Crystal  System  Functional  Remark  Result
gaseous RuHF2⁻  triplet, anion of: difluorohydridoruthenium  ωB97X-D3(BJ)  -  Ru–H distance 1.578 Å; centre-to-ligand Ru–F distance 1.936 Å; fluorine–ruthenium–fluorine angle 165 deg; smallest F–Ru–H bond angle 95 deg; ∠(F–Ru–H)_max 99 deg
gaseous RuH(PF3)2⁺  singlet, cation of: hydridobis(trifluorophosphine)ruthenium  ωB97X-D3(BJ)  -  Ru–H distance 1.534 Å; centre-to-ligand Ru–P distance 2.130 Å; bond angle ∠(H–Ru–P) 84 deg; phosphorus–ruthenium–phosphorus angle 90 deg
gaseous RuHF3⁺  doublet, cation of: trifluorohydridoruthenium  ωB97X-D3(BJ)  -  Ru–H distance 1.532 Å; minimum center–ligand bond length r(Ru–F) 1.737 Å; longest Ru–F distance from the central atom to a ligand 1.767 Å; θ_min(F–Ru–F) 113 deg; largest angle subtended at Ru by two F atoms 132 deg; bond angle ∠(F–Ru–H) 93 deg
RuCl₄···H pre-reaction complex for gas-phase abstraction leading to RuCl₃ + HCl  multiplicity: doublet  ωB97X-D3(BJ)  spin-contaminated  length of the additional Ru-H bond between the two reactants 1.54 Å; Mayer bond order (MBO) of the additional Ru–H bond linking the reactants 0.91; sum of Hirshfeld charges on the atoms of the first reactant -0.04 e; total spin population on the atoms of the first reactant 1.03
gaseous RuH(CO)2  name: dicarbonylhydridoruthenium  ωB97X-D3(BJ)  -  Ru–H distance 1.560 Å; centre-to-ligand Ru–C distance 1.933 Å; carbon–ruthenium–carbon angle 162 deg; bond angle ∠(C–Ru–H) 81 deg